Calculated properties

Formula & Space group & System & Theory & Remark & Highest zone-center phonon [cm-1] \\
\hline
Ti4Cr & I4/m & on the lattice of V4Cr & PBEsol & without LO-TO splitting & 347 \\
Ca2Os2Ge2C & C2/m & +3.6% shear strain between [010] and [001] & r2SCAN & without LO-TO splitting & 936 \\
TaW2B6 & R-3m & -1.5% uniaxial strain along [11-20] & PBEsol & without LO-TO splitting & 926 \\
ZrTi2InC & P4/mmm & - & HSE06 & without LO-TO splitting & 633 \\
Hf3NbC4 & Pm-3m & - & PBEsol & without LO-TO splitting & 593 \\
CaRh2TlSi & I4mm & at 5 GPa & SevenNet-0 (machine-learned potential) & without LO-TO splitting & 366 \\
TiNbMoPt & F-43m & on the lattice of TiNbMoCo & r2SCAN & without LO-TO splitting & 258 \\
L21 MnNi2Sb & - & - & PBEsol & without LO-TO splitting & 205 \\